First-principles data

| formula | symmetry | system | functional | remark | result |
|---|---|---|---|---|---|
| Ra2Si | Fm-3m, #225 | (110) surface, 11.4 Å film | HSE06 hybrid DFT | doubtful: it includes the strain energy of another functional's geometry | surface energy 0.4 J/m² |
| ScSb5Se6Te3 | - | two-dimensional crystal | AM05 | doubtful | electron affinity 3.8 eV |
| PbSnTe2 | Amm2, #38 | two-dimensional crystal, 2 layers | r2SCAN+rVV10 | doubtful | ionization potential 3.9 eV |
| Sc4IrCo2 | R-3m | - | HSE06 hybrid DFT | doubtful: it includes the strain energy of another functional's geometry | energy of formation -0.4 eV per atom |
| Pd5InSe | P4/mmm, #123 | Sn_In, 1 in 4 | r2SCAN meta-GGA | - | density of states within about 0.4 eV of the Fermi level 0.442 states/eV per atom |
| ScHfZr2Ti4 | Amm2, #38 | - | DFT (PBEsol) | - | volume 19 Å³ per atom |
| La2PtSi2 | C2/m, #12 | - | TM | - | calculated band gap 0.0 eV |
| Fe2Al3Si | Fd-3m, #227 | Ge_Si, 1 in 4 | r2SCAN meta-GGA | - | density of states within about 0.4 eV of the Fermi level 0.539 states/eV per atom |